Compound & Space group & Case & Functional & Atomic volume [Å³/atom] \\
\hline
Li-Mg-In compound LiMg$_{2}$In$_{2}$ & R$\bar{3}$m & no spin & r2SCAN & 22.2 \\